First-principles data

the first transition state in the aqueous cleavage of the Si-Sb bond of Si(OH)3-SbH2 (a cluster model of antimony-doped silicon) by HF2⁻, 3 further explicit waters, etchant at 1 mol/L, associative path; at this point: Si-F forms
functional: B3LYP-D4/C-PCM
length of the Si–Sb bond to the leaving group: 2.590 Å
imag. freq. (abs. value): 142 cm^-1
incipient Si–F bond length: 2.296 Å
forming bond–leaving group bond angle: 78 degrees